Compound	Symmetry	System	Theory	Remark	Result
Na2YScTe4	P2/m	-	DFT-PBEsol	-	lattice constant a 7.396 Å; lattice constant b 4.272 Å; lattice constant c 7.848 Å; density 4.869 g/cm³; mean distance to the nearest neighbour 3.017 Å; β of the conventional cell 108.3 °
Ta2GaSe2	R-3m	-0.75% biaxial strain in the (0001) plane	r2SCAN+D3(BJ)	-	strain normal to the (0001) plane 0.690 %
TiPd3Si5	Imm2	-	MACE-MPA-0 (machine-learned potential)	-	formation energy -0.3 eV/atom
MoWIr4Cd2	P4/mmm	-	DFT-r2SCAN	-	formation energy -0.2 eV/atom
Al2NP	Pmn21	-	DFT-PBEsol	-	bulk modulus 119 GPa
Ga3Al2P4Bi	R3m	-	PET-MAD-S 1.6 (machine-learned potential)	-	bulk modulus 68 GPa
VOF2	Imm2	spins up-up-down-down	r2SCAN+D3(BJ)	doubtful: differences from other cells or methods may come from unequal k-meshes, smearings or other settings	energy relative to the parallel start -0.084 meV per V atom
WSO6	-	two-dimensional (2D) nanosheet	DFT-r2SCAN	-	calculated band gap 0.0 eV